CdPbSe<sub>2</sub> (Pmc2<sub>1</sub>) / hybrid DFT (HSE06) / calculated direct band gap 2.447 eV / 50th-percentile optical transition energy 5.125 eV
C<sub>3</sub>Ga<sub>2</sub>Hf<sub>5</sub> (R-3m), biaxial ε<sub>∥</sub> = +0.8%, (10-10) plane / DFT (r2SCAN) / density of electronic states g(E) within roughly 0.2 eV on either side of the Fermi level 0.245 states/eV per atom / strain energy per atom 2.139 meV atom⁻¹ / direction-averaged in-plane stress σ<sub>ip</sub> (positive for tension) 2.793 GPa
TiCoNiAl (P4222) / MS-PBEl / density of electronic states g(E) within roughly 0.4 eV on either side of the Fermi level 0.800 states/eV per atom
ordered In<sub>0.75</sub>Al<sub>0.25</sub>Sn (Cmmm) / DFT (PBEsol) / cell volume per atom 25.1 Å3/atom
Ag2CdZn3Ga2S8 (P1), -1.5% uniaxial strain along [010] / hybrid DFT (HSE06) / calculated direct band gap 2.680 eV
Ca2ScO3F (P4/nmm), on the lattice of Sr2ScO3F / DFT (r2SCAN) / calculated direct band gap 3.896 eV
Cs<sub>2</sub>F<sub>4</sub>Mn (I4/mmm) / LMBJ (remark: not the ground state) / net magnetization 0.71 Bohr magnetons per atom
C3S8 (P-1), at 1.5 GPa / PET-OMat-S+D3(BJ) (machine-learned potential) (remark: without LO-TO splitting) / maximum zone-center phonon frequency (no LO-TO splitting) 1386 cm⁻¹